Computed values

Q: What does SevenNet-0 (machine-learned potential) give for a neutral Cu interstitial in InCr4CoSe8 (F-43m) (28-atom cell, from the pure elements)?
A: The E_form is 0.69 eV.

Q: What does HSE06 give for neutral Au_i in Sr2Au3Ga6 (P31m) (33-atom cell, from the pure elements) (remark: doubtful: it includes the strain energy of another functional's geometry)?
A: The E_form is 0.68 eV.

Q: What does r²SCAN+D3(BJ) give for neutral Vac_Te (site 1 of 3) in Hf2TiTe6 (P-3m1) (36-atom cell, from the pure elements)?
A: The E_form is 3.57 eV.

Task: estimate the PBEsol result for neutral Vac_N (next to 4 Ti) in HfTi2N4 (Cmcm) (42-atom cell, from the pure elements).
Answer: E_form 1.79 eV

Task: estimate the PBEsol result for a neutral Zr vacancy in ScZrPd6 (P4/mmm) (32-atom cell, from the pure elements) (remark: doubtful).
Answer: E_form 5.39 eV

Task: estimate the PBEsol result for a neutral Ga vacancy (site 5 of 5) in In2Ga5Sb7 (P1) (28-atom cell, from the pure elements) (remark: doubtful).
Answer: E_form 1.93 eV

Q: What does SevenNet-0 (machine-learned potential) give for neutral Vac_N (next to 3 Al and 1 In) in ordered In0.2Al0.8N (Imm2) (50-atom cell, from the pure elements)?
A: The E_form is 4.02 eV.

Q: What does HSE06 give for neutral Vac_In (site 1 of 4) in In4Ga2P5As (Cm) (36-atom cell, from the pure elements) (remark: doubtful: it includes the strain energy of another functional's geometry)?
A: The E_form is 4.23 eV.